| Formula | Symmetry | System | Theory | Remark | Result |
|---|---|---|---|---|---|
| Fr₃TeSe | P3 | I substituting for Se, 1 out of 6 | TM | doubtful | theoretical widest gap in the density of states around E_F 0.718 eV |
| Mg2CdZn2Se5 | I-4m2 | (100) surface, 8.2 Å film | HSE06 hybrid DFT | - | conduction band minimum below the vacuum level 3.57 eV |
| Pd₆CuAs | I4/mmm | - | PET-MAD-S 1.6 (machine-learned potential) | - | bulk modulus K 161 GPa |
| BeP₂ | C2/c | Li substituting for P (site 4 of 5), 1 out of 32 | r2SCAN meta-GGA | - | substitution energy E_sub 1.87 eV |
| α-PbO2-type SnO2 | Pbcn | Au substituting for Sn, 1 in 8 | r²SCAN+D3(BJ) | - | theoretical electronic gap between occupied and empty levels 0.496 eV |
| SrPtCuAl5 | Imm2 | (010) surface, 14.6 Å film | r2SCAN meta-GGA | - | work function 3.87 eV |
| Ca₆As₃O₂ | Fmmm | P substituting for As (8-fold site), 1 out of 9 | HSE06 hybrid DFT | doubtful: it includes the strain energy of another functional's geometry | substitution energy E_sub 0.06 eV |
| Pb4ZnCdSn2Te8 | I4/mmm | - | rMS-RPBEl | doubtful: it includes the strain energy of another functional's geometry | formation energy per atom -0.26 eV/atom |
| Pb₃CdSSe₃ | P4mm | - | DFT (PBEsol) | - | average volume per atom 26.4 Å³ per atom |
| ordered Mg₀.₅Zn₀.₅S | Pnma | (0 1 0) facet, 9.1-Å-thick slab | r2SCAN meta-GGA | - | specific surface energy 0.72 J/m^2 |
| Y₂PdAu₃Ga₄ | P4̄m2 | neutral missing Ga atom (site 3 of 3), simulation box of 30 atoms | HSE06 hybrid DFT | - | DOS within ~0.4 eV of E_F 0.371 states/eV per atom |
| ordered CdS₀.₆Se₀.₄ | Immm | neutral missing Se atom, relative to the pure elements, supercell of 30 atoms | DFT-LDA | doubtful: it includes the strain energy of another functional's geometry | defect formation energy 1.70 eV |
| ZrMo₂O₈ | C2/m | Hf substituting for Zr, 1 out of 4 | rVV10 | doubtful: the cells may differ in a second way, such as a distortion that only some of them made, so their differences needn't come from the stated change | substitution energy E_sub -0.02 eV |
| CaTi₂N₃ | Immm | (0 1 0) facet, 4.1-Å-thick slab | mBEEF | doubtful: it includes the strain energy of another functional's geometry | specific surface energy 1.26 J/m^2 |
| Hf3TiBi4 | Pmmn | sheet, 2 layers | SCAN+rVV10 | - | theoretical energy band gap 0.00 eV |
| La₄AgZn₃ | P4/mmm | Mg substituting for Ag, 1 out of 4 | EV93 | - | DOS within ~0.4 eV of E_F 0.972 states/eV per atom |
| Pb₄Cd₃SeTe₆ | C2/m | Sn substituting for Pb (next to 2 Se and 4 Te), with 25% tin | TASK | - | theoretical widest gap in the density of states around E_F 0.234 eV; theoretical electronic gap between occupied and empty levels 0.234 eV |
| MoP₂ | Cmc2₁ | Ti substituting for Mo, 1 out of 12 | rev-vdW-DF2 | doubtful: it includes the strain energy of another functional's geometry | substitution energy E_sub -0.64 eV |
| MnWIr6 | P-6m2 | - | PET-OMat-S (machine-learned potential) | not the ground state | bulk modulus K 284 GPa |
| BaMgPdAl | R3m | (112̄0) facet, 6.7-Å-thick slab | mBEEF | - | work function 3.02 eV |
| Ag₂SiTe₃ | P2₁/c | (0 1 0) facet, 7.3-Å-thick slab | HSE06 hybrid DFT | - | ionization potential (IP) 5.42 eV |
| Ti₅MoC₆ | C2/m | (0 1 0) facet, 13.7-Å-thick slab | DFT (PBEsol) | - | DOS within ~0.2 eV of E_F 0.365 states/eV per atom |
| TiWO5 | Cm | (010) surface, 9.4 Å film | r2SCAN meta-GGA | - | specific surface energy 0.86 J/m^2 |
| CrRu₅ | Cm | - | r2SCAN meta-GGA | - | wavenumber of the lowest-lying optical phonon at the Brillouin zone centre (negative if imaginary) 128.0 1/cm |
| Ra₂SrPo₃ | P3̄m1 | (101̄0) facet, 4.4-Å-thick slab | DFT (PBEsol) | doubtful: the gap is so narrow that the bands may be crossed or inverted | theoretical minimum vertical band gap 0.119 eV |
| ilmenite CdSnO₃ | R3̄ | Gd substituting for Cd, 1 out of 8 | DD-PBE0 | - | theoretical electronic gap between occupied and empty levels 0.000 eV |
| ordered Sn₀.₂₅Si₀.₇₅ | P3m1 | - | HSE12 | - | DOS within ~0.4 eV of E_F 0.036 states/eV per atom |
| Co3Zn | P4/mmm | (110) surface, 3.6 Å film | PBEsol+DMFT | - | largest long-lived d-shell local moment in the paramagnetic state 1.444 Bohr magnetons; max. d-shell μ_inst 1.811 Bohr magnetons; mass enhancement m*/m 4.648 |
| Ba₂LaTaO₆ | R3̄ | Ca substituting for Ba, 1 out of 8 | HSE06 hybrid DFT | - | theoretical widest gap in the density of states around E_F 5.247 eV; theoretical electronic gap between occupied and empty levels 5.247 eV |
| Hf5Fe2Au | I4/mcm | neutral Fe vacancy, 32-atom cell | AM05 | - | DOS within ~0.4 eV of E_F 0.938 states/eV per atom |
| LaAgPb | P6₃mc | (112̄0) facet, 9.7-Å-thick slab | SOGGA | doubtful: it includes the strain energy of another functional's geometry | specific surface energy 1.10 J/m^2 |
| Sc₅IrNi₄ | P4/mmm | (1 1 0) facet, 8.8-Å-thick slab | DFT (PBEsol) | - | specific surface energy 1.54 J/m^2 |